Formula  Space group  System  Method  Remark  Formation energy E$_f$ of the defect with charge +2 for a Fermi level at the top of the valence band [eV]  Formation energy E$_f$ of the defect with charge 0 for a Fermi level at the top of the valence band [eV]  Formation energy E$_f$ of the defect with charge -1 for a Fermi level at the top of the valence band [eV]  Formation energy E$_f$ of the defect with charge -2 for a Fermi level at the top of the valence band [eV]
BaTe$_3$ (barium tritelluride)  No. 113  tellurium-site vacancy (V$_{\mathrm{Te}}$), Wyckoff position 4e (0.2, 0.7, 0.5), at the chemical potential limit most favorable to the defect  r²SCAN+rVV10 with HSE06 band edges  further charges may be stable  0.26  0.94  2.33  3.48